GGA-PBE predicts that the (100) surface of tetragonal Ti3Nb intermetallic (I4/mmm) (film thickness 4.0 Å) has a work function of 4.11 eV.

GGA-PBE predicts that Y(Ta) in a sheet of TaSe2 (tantalum(IV) selenide) (doped with 8.33% yttrium) has a work function of 5.49 eV.

GGA-PBE gives a (001)-oriented film of Ta2NbGe6 (tantalum niobium germanide) (film thickness ca. 14 Å, {0001} surface in the underlying hexagonal setting, W substitution at the outermost Ta positions) a work function of 4.60 eV.

GGA-PBE predicts that a (0001) film of K (about 8 Å thick, with Rb for the outermost K) has a work function of 2.28 eV.